Simulation summary

1. rhombohedral Ta4SnCa3O14 (#166): GGA-PBEsol density 6.873 g/cm³, mean distance to the nearest neighbour 2.055 Å, lattice constant a 7.421 Å, lattice constant c 18.04 Å, mean distance from Ca to its 2 nearest neighbours 2.253 Å, mean distance from Sn to its 2 nearest neighbours 2.307 Å
2. cubic ordered Si0.125Ge0.875 (#215): GGA-PBE density 4.740 g/cm³, mean distance to the nearest neighbour 2.465 Å, lattice constant a 5.728 Å, mean distance from Ge to its 4 nearest neighbours 2.485 Å, mean distance from Si to its 4 nearest neighbours 2.450 Å
3. tetragonal TiScN2 (#123): GGA-PBEsol density 4.941 g/cm³, mean distance to the nearest neighbour 2.158 Å, mean distance from Ti to its 6 nearest neighbours 2.165 Å, mean distance from Sc to its 6 nearest neighbours 2.165 Å
4. alpha-thorium(IV) silicate: r²SCAN density 6.653 g/cm³, mean distance to the nearest neighbour 1.760 Å, lattice constant a 7.151 Å, lattice constant c 6.328 Å, mean distance from Si to its 4 nearest neighbours 1.637 Å [experimental value: density = 6.7 g/cm³ (tetragonal, 298 K), a = 7.135, c = 6.318 Å (α, zircon type (thorite), hydrothermal, post-treated)]
5. orthorhombic ordered In0.8Ga0.2Sb (#44): GGA-PBEsol density 5.662 g/cm³, mean distance to the nearest neighbour 2.754 Å, lattice constant a 4.552 Å, lattice constant b 22.77 Å, lattice constant c 6.438 Å, mean distance from Sb to its 4 nearest neighbours 2.789 Å
6. cubic Sn3HfC4 (#215): GGA-PBE density 7.378 g/cm³, mean distance to the nearest neighbour 2.190 Å, lattice constant a 5.081 Å, mean distance from Hf to its 4 nearest neighbours 2.181 Å, mean distance from Sn to its 4 nearest neighbours 2.206 Å
7. SnSiGe2O8 (C2): r²SCAN density 3.834 g/cm³, mean distance to the nearest neighbour 1.710 Å, lattice constant a 7.058 Å, lattice constant b 7.024 Å, lattice constant c 7.340 Å, β of the conventional cell 90.14 °
8. triclinic GaIn2AlP3As (#1): r²SCAN density 4.350 g/cm³, mean distance to the nearest neighbour 2.427 Å, lattice constant a 7.778 Å, lattice constant b 7.798 Å, lattice constant c 8.088 Å, mean distance from In to its 4 nearest neighbours 2.551 Å
9. orthorhombic In3AsSbP (#36): GGA-PBE density 6.183 g/cm³, mean distance to the nearest neighbour 2.733 Å, lattice constant a 5.822 Å, lattice constant b 5.825 Å, lattice constant c 18.12 Å, mean distance from Sb to its 6 nearest neighbours 2.997 Å
10. hexagonal PbFe3Hf3Ge2 (#189): GGA-PBEsol density 12.31 g/cm³, mean distance to the nearest neighbour 2.535 Å, lattice constant a 6.406 Å, lattice constant c 4.004 Å, mean distance from Ge to its 9 nearest neighbours 2.633 Å, mean distance from Pb to its 9 nearest neighbours 2.711 Å
11. Al3InN4 (Pmmm): DFT-LDA density 5.656 g/cm³, mean distance to the nearest neighbour 2.033 Å, lattice constant a 2.941 Å, lattice constant b 4.219 Å, lattice constant c 5.957 Å, mean distance from Al to its 6 nearest neighbours 2.074 Å
12. hexagonal Ca6LiNaN2 (#187): GGA-PBEsol density 1.766 g/cm³, mean distance to the nearest neighbour 2.636 Å, lattice constant a 7.256 Å, lattice constant c 6.152 Å, mean distance from Ca to its 2 nearest neighbours 2.386 Å